DFT results

r2SCAN+rVV10 predicts that Sn4SbTe3 in I4/mmm has a DOS(E$_{F}$) of 0.41 per eV per atom.

r²SCAN predicts that tetragonal La$_{3}$BiO$_{2}$ in I4/mmm has a DOS(E$_{F}$) of 0.63 per eV per atom.

r²SCAN predicts that Ce2Ni3Si5 in Ibam has a DOS(E$_{F}$) of 0.64 per eV per atom.

r²SCAN predicts that tetragonal LaTiGe in I4/mmm has a DOS(E$_{F}$) of 0.48 per eV per atom.

r²SCAN predicts that Ti4Mn2Ga5 in P2/m has a DOS(E$_{F}$) of 0.53 per eV per atom.

r²SCAN gives monoclinic SrLaN$_{4}$ in C2 a DOS(E$_{F}$) of 0.48 per eV per atom.

r²SCAN predicts that tetragonal Fe$_{3}$Pt$_{2}$ in P4/mmm has a DOS(E$_{F}$) of 0.63 per eV per atom.

r²SCAN predicts that Ca2PtSi2 in P4/mbm has a DOS(E$_{F}$) of 0.35 per eV per atom.

r²SCAN predicts that Mg8IrAu2 in C2/m has a DOS(E$_{F}$) of 0.35 per eV per atom.

r²SCAN predicts that tetragonal Sr$_{2}$IrN$_{2}$ in I4/mmm has a DOS(E$_{F}$) of 0.47 per eV per atom.

r²SCAN gives orthorhombic ZrCoNi in Imma a DOS(E$_{F}$) of 0.85 per eV per atom.

r²SCAN gives tetragonal SrAg$_{2}$GaS$_{4}$ in I$\bar{4}$2m a DOS(E$_{F}$) of 0.42 per eV per atom.